DFT results

vacant O site near the boundary between HfO$_{2}$/SiO$_{2}$ and a Si$_{0.75}$Ge$_{0.25}$(001) layer constrained to the in-plane Si lattice constant, 0.7 Å into the amorphous SiO2 from interface 1, the upper (001) face of Si0.75Ge0.25 against SiO2, total charge 0, reaction: Si-Si + H2 → Si-H + H-Si
functional: HISS + transition-state theory with a kT/h prefactor
remark: one path at one site in one model; the reactants have a lower arrangement; not checked against measurements
log10(k$_{forward}$ [s⁻¹]), ZPE included, at 125 °C: -3.1
log10(k$_{forward}$ [s⁻¹]), ZPE included, at 400 °C: 3.7

ordinary Si–Si bond in the vicinity of the interface of nitrided SiO$_{2}$ with (001) silicon, 1.2 Å into the Si from interface 1, total charge 0, reaction: Si-Si + HF → Si-F + H-Si
functional: HSE06 + transition-state theory with a kT/h prefactor
remark: one path at one site in one model; not checked against measurements
log10(k$_{forward}$ [s⁻¹]), ZPE included, at 125 °C: -6.3
log10(k$_{forward}$ [s⁻¹]), ZPE included, at 400 °C: 1.8
log10(k$_{reverse}$ [s⁻¹]) at 125 °C, incl. ZPE: -9.0
log10(k$_{reverse}$ [s⁻¹]) at 400 °C, incl. ZPE: 0.2

near-interface Ge dangling bond with three Ge back-bonds at SiO$_{2}$/Ge(001), 0.7 Å into the Ge from interface 1, total charge +1, reaction: Ge-H + H in a bond of the channel → bare Ge + H2
functional: HISS + transition-state theory with a kT/h prefactor
remark: one path at one site in one model; not checked against measurements
log10(k$_{forward}$ [s⁻¹]), ZPE included, at 125 °C: 1.2
log10(k$_{forward}$ [s⁻¹]), ZPE included, at 400 °C: 6.2
log10(k$_{reverse}$ [s⁻¹]) at 125 °C, incl. ZPE: 3.0
log10(k$_{reverse}$ [s⁻¹]) at 400 °C, incl. ZPE: 7.3

near-interface Si dangling bond with three Si back-bonds at HfSiO$_{4}$/Si(001), 0.6 Å into the Si from interface 1, the upper (001) face of Si against HfSiO4, total charge 0, reaction: Si• + H2 → Si-H + H
functional: RPBE + transition-state theory with a kT/h prefactor
remark: one path at one site in one model; the released atom ends up bonded, not free; the same calculation in HSE06 missed its lab check
log10(k$_{forward}$ [s⁻¹]), ZPE included, at 125 °C: 0.6
log10(k$_{forward}$ [s⁻¹]), ZPE included, at 400 °C: 5.8

O-vacancy defect near the interface of an amorphous Al$_{2}$O$_{3}$ film on amorphous InGaZn$_{4}$O$_{7}$, 0.2 Å into the amorphous InGaZn4O7 from interface 2, total charge 0, reaction: the O vacancy + H2 → 2 H on its cations
functional: HSE06 + transition-state theory with a kT/h prefactor
remark: one path at one site in one model; an end point may not be fully relaxed; not checked against measurements
log10(k$_{forward}$ [s⁻¹]), ZPE included, at 125 °C: 4.5
log10(k$_{forward}$ [s⁻¹]), ZPE included, at 400 °C: 8.2

N3≡Ga• dangling bond near the SiO$_{2}$/Al$_{0.25}$Ga$_{0.75}$N polar-face interfaces, 0.6 Å into the Al0.25Ga0.75N from interface 1, the metal face, (0001), of Al0.25Ga0.75N against SiO2, total charge 0, reaction: Ga• + H2 → Ga-H + H
functional: r2SCAN + transition-state theory with a kT/h prefactor
remark: one path at one site in one model; the H2 is bound to the site; the released atom ends up bonded, not free; not checked against measurements
log10(k$_{forward}$ [s⁻¹]), ZPE included, at 125 °C: 2.4
log10(k$_{forward}$ [s⁻¹]), ZPE included, at 400 °C: 6.9
log10(k$_{reverse}$ [s⁻¹]) at 125 °C, incl. ZPE: 5.4
log10(k$_{reverse}$ [s⁻¹]) at 400 °C, incl. ZPE: 8.7

missing O atom near the interface of amorphous SiO$_{2}$ with amorphous InGaZnO$_{4}$, atomistic model 2, 6.4 Å into the amorphous InGaZnO4 from interface 2, total charge +1, reaction: H in the O vacancy → the vacancy + H on a nearby anion
functional: HSE06 + transition-state theory with a kT/h prefactor
remark: one path at one site in one model; not checked against measurements
log10(k$_{forward}$ [s⁻¹]), ZPE included, at 125 °C: -10.6
log10(k$_{forward}$ [s⁻¹]), ZPE included, at 400 °C: -0.8
log10(k$_{reverse}$ [s⁻¹]) at 125 °C, incl. ZPE: -3.7
log10(k$_{reverse}$ [s⁻¹]) at 400 °C, incl. ZPE: 3.3

an O vacancy near the interface of amorphous HfO2 on amorphous InGaZn4O7, 1.0 Å into the amorphous HfO2 from interface 1, total charge 0, reaction: the O vacancy + H2 → 2 H on its cations
functional: HISS + transition-state theory with a kT/h prefactor
remark: one path at one site in one model; not checked against measurements
log10(k$_{forward}$ [s⁻¹]), ZPE included, at 125 °C: 10.5
log10(k$_{forward}$ [s⁻¹]), ZPE included, at 400 °C: 11.7
log10(k$_{reverse}$ [s⁻¹]) at 125 °C, incl. ZPE: -11.3
log10(k$_{reverse}$ [s⁻¹]) at 400 °C, incl. ZPE: -1.2

Si(001)/Si$_{4}$O$_{5}$N$_{2}$ interface, Si dangling bond (backed by three Si, a centre of the Pb family) near the interface, 0.9 Å into the Si from interface 1, total charge +1, reaction: among the atoms of Si-H + H in a bond of the channel, a step that breaks Si-H and Si-H and forms Si-Si and H-H
functional: HSE06 + transition-state theory with a kT/h prefactor
remark: one path at one site in one model; a more direct path may be much lower; the H2 is bound to the site; this method missed its lab check
log10(k$_{forward}$ [s⁻¹]), ZPE included, at 125 °C: 0.6
log10(k$_{forward}$ [s⁻¹]), ZPE included, at 400 °C: 5.9

Si dangling bond backed by two C and one N near the nitrided SiO2/4H-SiC(11-20) interface, 0.6 Å into the 4H-SiC from interface 2, total charge 0, reaction: Si-H + H2O → Si-OH + H2
functional: r2SCAN+rVV10 + transition-state theory with a kT/h prefactor
remark: one path at one site in one model; an end point may not be fully relaxed; not checked against measurements
log10(k$_{forward}$ [s⁻¹]), ZPE included, at 125 °C: 8.4
log10(k$_{forward}$ [s⁻¹]), ZPE included, at 400 °C: 10.5
log10(k$_{reverse}$ [s⁻¹]) at 125 °C, incl. ZPE: -19.5
log10(k$_{reverse}$ [s⁻¹]) at 400 °C, incl. ZPE: -6.1

a Ge dangling bond (backed by two Ge and one Si) near the interface of SiO2 on relaxed Si0.25Ge0.75(001), 0.5 Å into the Si0.25Ge0.75 from interface 2, total charge +1, reaction: Ge-H + H on an anion → bare Ge + H2
functional: r2SCAN + transition-state theory with a kT/h prefactor
remark: one path at one site in one model; the same calculation in HSE06 missed its lab check
log10(k$_{forward}$ [s⁻¹]), ZPE included, at 125 °C: 9.9
log10(k$_{forward}$ [s⁻¹]), ZPE included, at 400 °C: 11.4
log10(k$_{reverse}$ [s⁻¹]) at 125 °C, incl. ZPE: 7.9
log10(k$_{reverse}$ [s⁻¹]) at 400 °C, incl. ZPE: 10.2

normal Hf-O bond near the interface of a-HfO$_{2}$ on a-InGa$_{3}$Zn$_{2}$O$_{8}$, 3.0 Å into the amorphous HfO2 from interface 1, total charge 0, reaction: Hf-O + H2 → Hf-H + H-O
functional: HISS + transition-state theory with a kT/h prefactor
remark: one path at one site in one model; the reactants have a lower arrangement; not checked against measurements
log10(k$_{forward}$ [s⁻¹]), ZPE included, at 125 °C: 8.4
log10(k$_{forward}$ [s⁻¹]), ZPE included, at 400 °C: 10.5